monoclinic ordered PbSi2.5Ge2.5 in No. 6, 1:1 superlattice by r2SCAN → ΔEf 0.18 eV/atom
cubic CdFe3 in No. 223 by r2SCAN → cell volume per atom 14.2 Å³/atom